Computed values

Th₂N₂Te (I4/mmm) | r²SCAN | energy of formation: -2.1 eV per atom
BaN2 (C2/c) | GGA-PBEsol | energy of formation: -0.7 eV per atom [lab value: formation enthalpy -41 kcal/mol, or -0.593 eV/atom (298 K)]